Simulation summary

Q: What does r²SCAN give for nitrogen incorporated in place of oxygen in an amorphous oxide of In, Ga and Zn in the atomic ratio 4:1:1 (O site, d(Ga–O) = 1.85, 1.87 Å and d(In–O) = 2.13 Å in the defect-free cell) (remark: a learned potential made the glass; not checked against measurements, and a related check on crystals missed; the RPA puts such levels lower in energy; one site in one model)?
A: The trap depth E_c − E_t (+/-) is 0.55 eV.

Q: What does DD-PBE0 give for nitrogen incorporated in place of oxygen in an amorphous oxide of In, Ga and Zn in the atomic ratio 5:1:6 (at an O site with original Zn–O bonds of 2.02 and 2.03 Å and In–O bonds of 2.17 and 2.19 Å) (remark: a learned potential made the glass; not checked against measurements, and a related check on crystals missed; one site in one model)?
A: The trap depth E_c − E_t (+/-) is 0.68 eV and the trap level E_t − E_v (+/-) is 2.17 eV.

Task: estimate the DD-PBE0 result for H interstitial in an amorphous Ga-Zn mixed oxide (Ga:Zn = 1:5 by moles of metal) (number of atoms: 150, sample index: 3) (remark: a learned potential made the glass; not checked against measurements).
Answer: depth of the (+1/-1) level below the conduction band edge with each charge state at its most stable site and only the hydride counted at -1 -0.11 eV and E_c − E(+1/-1), lowest-energy site for each charge state -0.03 eV

Q: What does HSE06 give for low-density a-InGaZnO4 (5.24 g/cm³) with interstitial O (at a site where it rests at charge 0 as a peroxide ion, with O bonded to Ga at 1.93 Å, Zn at 2.25 Å, In at 2.48 Å, and O bonded to Zn at 2.11 Å, In at 2.15 Å, Zn at 2.38 Å) (remark: a learned potential made the glass; not checked against measurements, and a related check on crystals missed; the RPA puts such levels lower in energy; one site in one model)?
A: The trap depth E_c − E_t (0/2-) is 1.16 eV.

Q: What does HISS give for oxygen vacancy in amorphous gallium–zinc oxide (Ga:Zn atomic ratio 1:2) (number of atoms: 156, sample index: 2) (remark: a learned potential made the glass; not checked against measurements; corrected for the glass's own relaxation)?
A: The E_c − E(+2/0), lowest-energy site for each charge state is 0.02 eV.

Task: estimate the HSE06 (relaxed in HSE06) result for H interstitial in an amorphous In-Ga mixed oxide (In:Ga = 1:1 by moles of metal) (mean value over samples) (remark: a learned potential made the glass; not checked against measurements; the RPA puts such levels lower in energy).
Answer: depth of the (+1/-1) level below the conduction band edge with each charge state at its most stable site and only the hydride counted at -1 -0.98 eV

Q: What does HSE06 give for fluorine incorporated in place of oxygen in an amorphous oxide of In, Ga and Zn in the atomic ratio 3:1:2 (at an O site with original In–O bond lengths of 2.07, 2.13 and 2.15 Å) (remark: a learned potential made the glass; not checked against measurements; one site in one model; the ion has left its site, so it's more like an interstitial near a neutral vacancy)?
A: The trap depth E_c − E_t (+/-) is -0.96 eV.

Q: What does DD-PBE0 give for interstitial O in amorphous In-Zn oxide (In:Zn = 5:1) (at a site where it rests at charge 0 as a peroxide ion, with O bonded to Zn at 1.98 Å, Zn at 2.05 Å, In at 2.22 Å, and O bonded to Zn at 2.01 Å, In at 2.42 Å, In at 2.44 Å) (remark: a learned potential made the glass; not checked against measurements, and a related check on crystals missed; a single hole may be bound too weakly; one site in one model; includes a lasting rearrangement of the glass)?
A: The trap depth E_c − E_t (-/2-) is 1.21 eV and the trap level E_t − E_v (-/2-) is 1.33 eV.

Q: What does HISS give for interstitial O in amorphous In-Zn oxide (In:Zn = 1:3) (at a site where it rests at charge 0 as a peroxide ion, with O bonded to Zn at 2.07 Å, In at 2.28 Å, In at 2.41 Å, and O bonded to Zn at 2.05 Å, Zn at 2.10 Å, In at 2.22 Å) (remark: a learned potential made the glass; not checked against measurements, and a related check on crystals missed; a single hole may be bound too weakly; one site in one model; includes a lasting rearrangement of the glass)?
A: The trap depth E_c − E_t (0/-) is 1.22 eV and the trap level E_t − E_v (0/-) is 1.64 eV.

Task: estimate the r²SCAN result for an interstitial O2 molecule in amorphous Ga2O3 (at a site beside a void where it rests at charge 0 as a triplet O2 molecule, with O bonded to no metal, and O bonded to no metal) (remark: a learned potential made the glass; not checked against measurements, and a related check on crystals missed; one site in one model).
Answer: trap depth E_c − E_t (0/2-) 1.05 eV, trap depth E_c − E_t (0/-) 0.81 eV and trap depth E_c − E_t (-/2-) 1.29 eV

Q: What does r²SCAN give for an O vacancy in amorphous In-Zn oxide (In:Zn = 2:1) (mean over samples) (remark: a learned potential made the glass; not checked against measurements; the RPA puts such levels lower in energy; some of its traps are shallow in r2SCAN, and may ionise in a larger cell)?
A: The E_c − E(+2/0), lowest-energy site for each charge state is -0.67 eV.

Q: What does DD-PBE0 give for interstitial oxygen in amorphous indium gallium zinc oxide (In:Ga:Zn = 3:2:1) (at a site where it rests at charge 0 as a peroxide ion, with O bonded to In at 2.35 Å, In at 2.38 Å, In at 2.44 Å, and O bonded to In at 2.13 Å, In at 2.17 Å, In at 2.43 Å) (remark: a learned potential made the glass; not checked against measurements, and a related check on crystals missed; one site in one model)?
A: The trap depth E_c − E_t (0/2-) is 1.42 eV and the trap level E_t − E_v (0/2-) is 1.82 eV.

Q: What does HSE06 (relaxed in HSE06) give for chlorine substituting for oxygen in amorphous indium gallium oxide with In:Ga = 3:1 (at an O site with original Ga–O bonds of 1.89 and 1.98 Å and In–O bonds of 2.15 and 2.45 Å) (remark: a learned potential made the glass; not checked against measurements; one site in one model; the ion has left its site, so it's more like an interstitial near a neutral vacancy; includes a lasting rearrangement of the glass)?
A: The trap depth E_c − E_t (+/-) is -1.56 eV.

Task: estimate the HSE06 result for an adatom of Cu on free-standing monolayer h-BN (remark: the conduction band edge is a weakly bound state; such values missed their lab check).
Answer: trap depth E_c − E_t (+/0) 4.25 eV and trap depth E_c − E_t (0/-) 0.95 eV

Q: What does HSE06 give for a self-trapped hole center in the peroxide configuration (q = +2) in amorphous In-Ga-Zn oxide (2:1:3 cation ratio) (on atoms within a few Å of an O site at the top of the valence band, originally bonded to Ga at 1.98 Å, Zn at 2.02 Å, In at 2.22 Å, In at 2.30 Å) (remark: a learned potential made the glass; not checked against measurements, and a related check on crystals missed; one site in one model)?
A: The trap depth E_c − E_t (2+/0) is 1.73 eV and the trap level E_t − E_v (2+/0) is 0.53 eV.

Task: estimate the HSE06 (relaxed in HSE06) result for nitrogen substituting for oxygen in amorphous gallium zinc oxide with Ga:Zn = 1:1 (O site, d(Ga–O) = 1.83, 1.88 Å and d(Zn–O) = 1.99 Å in the defect-free cell) (remark: a learned potential made the glass; not checked against measurements, and a related check on crystals missed; the RPA puts such levels lower in energy; one site in one model).
Answer: trap depth E_c − E_t (+/-) 1.30 eV